With DFT-r2SCAN, we obtain for Ti3Fe4Ge4 [Immm, no. 71] a calculated band gap of 0.00 eV.
With DFT-r2SCAN, we obtain for Mn2Co2Zn [P41212, no. 92] a largest atomic moment of 3.61 μB, a magnetisation of 1.93 T, a size of the spin polarisation at Fermi level of 32 % and a lead of parallel spins over the best other order of 68 meV per magnetic atom.
Calculations on BaCrHO2 [Ama2] with DFT-r2SCAN yield a formation energy of -2.11 eV/atom.
With r2SCAN+rVV10, we obtain for iron oxyfluoride [Pmn21, no. 31] a volume of 10.8 Å³/atom.